DFT results

Within RPBE, the (110) surface of zinc-blende AlAs (space group F-43m) (6.0 Å film) (remark: doubtful: it includes the strain energy of another functional's geometry) is found to have a surface energy of 0.65 J/m². A (11-20) slab of B2NP (space group No. 160) (film 10.2 angstroms in thickness) was studied in PBE, where its surface energy equals 0.37 J/m². A (110) slab of V2CN (space group No. 123) (film 6.2 angstroms in thickness) was studied in r2SCAN (remark: doubtful: it includes the strain energy of another functional's geometry), where its surface energy equals 1.41 J/m². Within PBE, a (100) slab of zinc metasilicate (space group No. 12) (film 14.9 angstroms in thickness) is found to have a surface energy of 1.44 J/m². A (10-11) slab of Ag2Au (space group No. 164) (film 7.2 angstroms in thickness) was studied in PBEsol, where its surface energy equals 1.22 J/m². A (0001) slab of α-titanium (film 20.9 angstroms in thickness) was studied in MEAM (force field), where its surface energy equals 2.14 J/m². In the lab, Ti (P63/mmc) shows a mean surface energy of 1.7 J/m². Within PBEsol, a (110) slab of ZnMn (space group No. 221) (film 6.2 angstroms in thickness) is found to have a surface energy of 1.85 J/m². A (110) slab of Ni3CoB2 (space group No. 42) (film 7.3 angstroms in thickness) was studied in PET-OMat-S (machine-learned potential), where its surface energy equals 2.36 J/m². A (100) slab of Cr3NbC4 (space group No. 12) (film 4.8 angstroms in thickness) was studied in PET-OMat-S (machine-learned potential), where its surface energy equals 2.21 J/m². Within MACE-MPA-0 (machine-learned potential), a (110) slab of Hf2CN (space group No. 123) (film 4.6 angstroms in thickness) is found to have a surface energy of 1.78 J/m². A (100) slab of t-hafnium(IV) oxide (film 5.4 angstroms in thickness) was studied in SevenNet-0 (machine-learned potential), where its surface energy equals 1.60 J/m². Within PBE, a (110) slab of orthorhombic tridymite (silicon(IV) oxide) (space group No. 20) (film 13.2 angstroms in thickness) is found to have a surface energy of 1.74 J/m². In the lab, SiO2 (amorphous) shows a mean surface energy of 0.259 J/m² (296 K, surface enthalpy, dried precipitated silica gel, heat of solution calorimetry).